1. RbDy(SO4)2 (space group Pnna): r2SCAN incompressibility 40 GPa
2. YSc3Se4 (space group Cmmm): r2SCAN incompressibility 87 GPa
3. CuNi2Ti3(PO4)6 (space group P1): r2SCAN+U incompressibility 139 GPa
4. Mg14ZnVO16 (space group P4/mmm): r2SCAN+U incompressibility 170 GPa